DFT results

## HfO2 (Pca21), Sc on Hf's site next to Ti on Hf's site, charge 0, spin 1/2, about C1 symmetry, nucleus: Ti with 7 O at 1.98 to 2.28 Å, part of the defect, 2.03 Å from the atom with the most spin
DD-PBE0 on HSE06 geometries results
remark: a lower, rearranged state exists; the electron may be partly the host's own
N↑ − N↓ in the atom's Voronoi cell: -0.033 electrons

## α-cristobalite SiO2(101) surface carrying 4.9 OCH3 per nm², recoil ejection of O from the surface, kick along the outward normal to the O atom, which has 2 O-Si bonds to the surface and lies 3.31 Å below the highest atom, 1.63 nm² cell at 0 K
HSE06 on r²SCAN geometries results
remark: not checked against measurements
rigid dissociation energy for loss of neutral O (no atoms relaxed): 9.29 eV